AM05 run on MgLa2TlN (space group P4/mmm) (remark: without LO-TO splitting) finished: highest optical phonon frequency at Γ = 366 cm-1
SevenNet-l3i5 (machine-learned potential) run on RbCdInI₆ (space group #149) (remark: without LO-TO splitting) finished: highest optical phonon frequency at Γ = 124 cm-1
Stillinger-Weber (force field) run on HgZn4STe4 (space group R3m) (remark: without LO-TO splitting) finished: highest optical phonon frequency at Γ = 394 cm-1
r2SCAN run on silver tetracyanoborate (AgBC₄N₄) (space group #215), uniaxial strain ε = -3% along [001] (remark: without LO-TO splitting) finished: highest optical phonon frequency at Γ = 2321 cm-1
MACE-MPA-0 (machine-learned potential) run on CaCuGa₂Ge (space group #107) (remark: without LO-TO splitting) finished: highest optical phonon frequency at Γ = 223 cm-1
r2SCAN run on Ag3ZrF7 (space group Cm) (remark: without LO-TO splitting) finished: highest optical phonon frequency at Γ = 546 cm-1
r2SCAN run on Sn₄SSe₃ (space group #166) (remark: without LO-TO splitting) finished: highest optical phonon frequency at Γ = 202 cm-1
r2SCAN run on diindium sulfide (In₂S) (space group #63) (remark: without LO-TO splitting) finished: highest optical phonon frequency at Γ = 161 cm-1
SevenNet-0 (machine-learned potential) run on SrNi3 (space group R-3m) (remark: without LO-TO splitting) finished: highest optical phonon frequency at Γ = 243 cm-1
PBEsol run on NbCrN (space group #129), uniaxial [001] strain of +2%, laterally clamped (remark: without LO-TO splitting) finished: highest optical phonon frequency at Γ = 571 cm-1
PET-OMAD-S (machine-learned potential) run on MgBePb₂As₄ (space group #82) (remark: without LO-TO splitting) finished: highest optical phonon frequency at Γ = 510 cm-1
HSE06 run on SnPt₃Ge₂ (space group #191), same cell size and shape as SnCo₃Ge₂ (remark: without LO-TO splitting) finished: highest optical phonon frequency at Γ = 388 cm-1